First-principles data

Calculations on Zn2SiS4 (Pmn21) with PBE yield a formation energy from the elements of -0.73 eV per atom.
With r2SCAN, we obtain for rock-salt TiN (Fm-3m) a formation energy from the elements of -1.94 eV per atom. When it is measured, the formation enthalpy is -80 kcal/mol, or -1.73 eV/atom (298 K).
Calculations on CrFeO3 (P21/c) with r2SCAN+U yield a formation energy from the elements of -2.03 eV per atom.
With r2SCAN, we obtain for Mn4Sr3Si2As2 (I4/mmm) a formation energy from the elements of -0.66 eV per atom.
With r2SCAN, we obtain for AuScF4 (Imma) a formation energy from the elements of -3.00 eV per atom.
With r2SCAN+U, we obtain for SrCoB2O6 (R-3) a formation energy from the elements of -2.31 eV per atom.
With r2SCAN, we obtain for NaFe2As2 (I4/mmm) a formation energy from the elements of -0.30 eV per atom.
Calculations on Rb2AuAs (Cmcm) with r2SCAN yield a formation energy from the elements of -0.60 eV per atom.
With r2SCAN+D4, we obtain for PHCl2 (P-1) a formation energy from the elements of -0.56 eV per atom.
Calculations on AgRuCa3 (Im-3) with r2SCAN yield a formation energy from the elements of 0.23 eV per atom.
With r2SCAN, we obtain for NiYC2 (Amm2) a formation energy from the elements of -0.44 eV per atom.
Calculations on Zr3Lu2O9 (P1) with r2SCAN yield a formation energy from the elements of -3.77 eV per atom.